At the optB88-vdW level, a neutral Te vacancy (next to 3 Ta) in TaMoTe4 (P-6m2) (24-atom cell) (remark: doubtful) shows a density of states within about 0.4 eV of the Fermi energy of 0.365 states/eV per atom.